compound, case, method, remark, quadrupole coupling C_Q of ¹⁷O [MHz], field-gradient asymmetry η
low-density amorphous structure of InGaZnO4 at 5.24 grams per cubic centimetre, "O atom (neighbours Ga at 1.84 Å (which has 4 O), Ga at 1.88 Å (3 O), In at 2.07 Å (5 O); 2.97 Å from the defect) at an O vacancy (charge 0; the missing O was bonded to 1 In, 1 Ga and 1 Zn; nearest metals Ga at 1.5 Å, Zn at 1.7 Å, In at 2.3 Å, Zn at 3.0 Å and Zn at 3.2 Å)", HSE06 on r²SCAN geometries, such values missed their lab check; a learned potential made the glass; the structure isn't a minimum in HSE06, 5.50, 0.35